Simulation summary

According to HSE06-D3(BJ)//r2SCAN+rVV10, the reaction O-[C4H12NSi]* + MoO2Cl2 → O-MoOCl2(O[C4H12NSi])* at a full inhibitor layer of bis(dimethylamino)dimethylsilane (bound by SiMe2(NMe2)2 + H* → SiC4H12N* + C2H7N; 2.1 per nm²) on amorphous SiO2 surface bearing 4.1 OH groups per nm² (supercell area of 1.45 nm²) (remark: not checked against measurements; one patch of a glass that a learned potential made; the slab has a lower form) has an apparent activation energy relative to the separated reactants of 1.21 eV, an E_a from the adsorbed state of 2.05 eV and a ΔE_rxn (separated reactants → adsorbed products) of -0.32 eV.